Calculated properties

Calculations on Cs2FCl (space group #127) with DFT (PBEsol) yield an enthalpy of formation of -2.3 eV/atom.